Calculated properties

Calculations on BeLa3LuS7 (P63) with hybrid DFT (HSE06) yield a theoretical largest gap near EF of 2.363 eV and a theoretical ε(lowest unoccupied) − ε(highest occupied) of 2.363 eV.

Calculations on S-site Se in CsCuS (Cmcm) (1 in every 12 substituted) with DD-RSH-CAM yield a theoretical largest gap near EF of 4.264 eV and a theoretical ε(lowest unoccupied) − ε(highest occupied) of 4.264 eV.

Calculations on Cr-site Hf in hexagonal CrSi2 (1 in every 9 substituted) with hybrid DFT (HSE06) yield a theoretical largest gap near EF of 0.360 eV. Measurements on undoped CrSi2 (C40, P6222) find a band gap of 0.35 eV (single crystal).

With hybrid DFT (HSE06), we obtain for Ba3W2O9 (R-3m) a theoretical largest gap near EF of 4.132 eV and a theoretical ε(lowest unoccupied) − ε(highest occupied) of 4.132 eV.

Calculations on ordered In0.25Ga0.75P0.5As0.5 (R3m) with DFT (LDA) yield a theoretical largest gap near EF of 0.223 eV and a theoretical ε(lowest unoccupied) − ε(highest occupied) of 0.223 eV.

Calculations on a neutral Zn-on-Te antisite (site 5 of 5) in Zn6SeTe5 (Pm) (24-atom cell) with hybrid DFT (HSE06) yield a theoretical largest gap near EF of 0.519 eV and a theoretical ε(lowest unoccupied) − ε(highest occupied) of 0.000 eV.

With hybrid DFT (HSE06), we obtain for B-site Ni in Cu2AlBSe4 (I-4) (1 in every 4 substituted) (remark: doubtful: the run may have ended in a false, metastable or unconverged electronic or spin state) a theoretical largest gap near EF of 1.425 eV, a theoretical ε(lowest unoccupied) − ε(highest occupied) of 0.000 eV, a M_tot per cell of 1 Bohr magnetons and a maximum spin magnetic moment on a single atom of 1.004 Bohr magnetons.

Calculations on In-site Ga (site 3 of 3) in In6AlP7 (C2) (1 in every 12 substituted) with DFT-PBEsol (remark: doubtful: it relaxed to a cell whose proportions differ from the given one's by over 8%) yield a theoretical largest gap near EF of 0.963 eV and a theoretical ε(lowest unoccupied) − ε(highest occupied) of 0.963 eV.

With HISS, we obtain for a neutral Sn-site vacancy in a sheet of Sn2HfF8 (33-site supercell) a theoretical largest gap near EF of 6.143 eV and a theoretical ε(lowest unoccupied) − ε(highest occupied) of 6.143 eV.

With hybrid DFT (HSE06), we obtain for neutral Sb on the As site (site 3 of 4) in In7P2As4Sb (R3m) (42-site supercell) a theoretical largest gap near EF of 0.250 eV and a theoretical ε(lowest unoccupied) − ε(highest occupied) of 0.250 eV.

Calculations on S-site As (site 1 of 5) in Sn3Pt2S10 (C2/m) (1 in every 30 substituted) with DD-RSH-CAM yield a theoretical largest gap near EF of 1.036 eV, a M_tot per cell of 1 Bohr magnetons and a maximum spin magnetic moment on a single atom of 0.322 Bohr magnetons.

Calculations on Si-site Ru in HP3-SiS2 (1 in every 8 substituted) with hybrid DFT (HSE06) (remark: doubtful) yield a theoretical largest gap near EF of 1.489 eV.